First-principles data

r2SCAN run on wurtzite Ga0.75Sc0.25N with Al on 8.33% of the cation sites, stress-free, one quasi-random Ga32Sc12Al4N48 cell (remark: the same calculation in r2SCAN+rVV10 missed its lab check) finished: optical permittivity perpendicular to c = 5.55, optical permittivity along c = 5.71
PBE0-D3(BJ)//ωB97X-D3(BJ) run on gas-phase dissociation SnMeBr2 → SnBr2 + CH3 (remark: not checked against measurements) finished: bond dissociation energy at 0 K = 1.03 eV
RPBE//rev-vdW-DF2 run on SiCl2F2(ads) on Si-terminated WSi2(112), tetragonal phase (remark: the same calculation in rev-vdW-DF2 missed its lab check) finished: adsorption energy (negative if bound) = 0.18 eV, formation energy (against HF(g), SiH4(g), HCl(g) and H2(g)) = -3.50 eV
transition-state theory on rev-vdW-DF2//r²SCAN+rVV10 run on amorphous SiO2 with 4.1 OH per nm², reaction O-[C6H15Si]* + HfCl4 → O-HfCl3* + [C6H15Si]Cl at a full inhibitor layer of butyl(dimethylamino)dimethylsilane (bound by SiMe2(nBu)(NMe2) + H* → SiC6H15* + C2H7N; 2.1 per nm²), 1.45 nm² cell, gas at 10 Pa (remark: not checked against measurements; one patch of a glass that a learned potential made; the slab has a lower form; with estimated vibrations) finished: log10 of the rate constant of the reaction from the adsorbed state in s⁻¹ (250 °C) = -6.7
rev-vdW-DF2 run on reaction chain-C6* → CCCCC* + C* on Al/Ir-terminated IrAl(110), chain-C6: a chain of bare carbon atoms (remark: this method missed its lab check) finished: activation barrier from the adsorbed reactant = 1.98 eV
RPA@PBEsol//r²SCAN+rVV10 run on TiCl4 adsorbate on a substrate-free MoS2 monolayer, non-dissociative adsorption, θ = 0.72 nm⁻² (remark: not checked against measurements) finished: adsorption energy (negative if bound) = -0.39 eV
LDA run on Gd-doped zinc-blende Al0.83Sc0.17N (8.33% of cations replaced), relaxed lattice parameters and positions (zero stress), one Al36Sc8Gd4N48 SQS, no configurational averaging (remark: not checked against measurements) finished: energy relative to the wurtzite phase = 82.2 meV per formula unit
r²SCAN-D4//ωB97X-D3(BJ) run on protolytic elimination of CH4 from AlH(CH3)2 + HCl to form AlH(CH3)Cl in the gas phase finished: reaction enthalpy at 298 K = -173.9 kJ/mol
r²SCAN-D4//ωB97X-D3(BJ) run on gaseous ZnCl(OH), name: chloro(hydroxo)zinc (remark: not checked against measurements) finished: vertical ionization energy = 10.66 eV, adiabatic ionization energy = 10.78 eV, adiabatic electron affinity = 0.78 eV, anion vertical detachment energy = 2.22 eV
HSE06-D3(BJ)//r²SCAN+rVV10 run on tetragonal SrTiO3(001) (clean, TiO2-terminated), etch step *OH + *OH → *O + H2O(g) (H2O forming from OH and a neighbouring OH; once the site has reacted with 2 HF), cell area 1.21 nm² (remark: not checked against measurements) finished: desorption energy of the gaseous product = 0.56 eV
r²SCAN+rVV10 run on GaCl3 on hydroxylated bixbyite In2O3(111) with 3.4 bridging OH per nm², non-dissociative adsorption, θ = 0.56 nm⁻² finished: deformation energy of the surface = 0.59 eV, deformation energy of the adsorbate = 0.90 eV, interaction energy of the deformed adsorbate and surface = -4.27 eV, nonlocal dispersion term of the adsorption energy = -0.43 eV, zero-point energy change on adsorption = 0.03 eV, highest harmonic wavenumber of the adsorbate = 404 cm-1
rev-vdW-DF2//r²SCAN+rVV10 run on Cu (111), bare, reaction Hthd → C11H19O2* + H* (by C-H scission; Hthd = 2,2,6,6-tetramethyl-3,5-heptanedione (enol)), supercell area of 1.48 nm² (remark: not checked against measurements) finished: reaction energy (from the separated reactants to the adsorbed products) = 0.19 eV